Calculated properties

[PBE] Ga₃InO₆ (Cm, no. 8), (010) biaxial strain, ε = -3% (remark: doubtful): directional harmonic mean hole mass ⟨1/mh*⟩⁻¹ = 1.243 mₑ
[HSE06@PBE] chalcopyrite ZnSiP₂: calculated band gap Eg = 1.99 eV [observed: band gap 2.05 eV (chalcopyrite, single crystal, 298 K, approximate value)]